Calculated properties

HSE06 ΔSCF on r2SCAN geometries gives a Ga atom (neighbours O at 1.86, 1.88, 1.95, 2.01 and 2.02 Å; nearest metal Zn at 2.79 Å; 2.38 Å from the defect) at an O vacancy (charge +2; the missing O was bonded to 1 In, 2 Ga and 1 Zn; nearest metals In at 2.3 Å, Zn at 2.3 Å, Ga at 2.4 Å, Ga at 2.7 Å and Ga at 2.9 Å) in amorphous InGaZnO4 (remark: not checked against measurements; a learned potential made the glass; includes a lasting rearrangement of the glass; without the cell's charged background, about 0.2 eV higher per unit of positive charge) a core-level Ga 2p binding-energy shift (relative to its element's mean in the defect-free film) of -0.11 eV.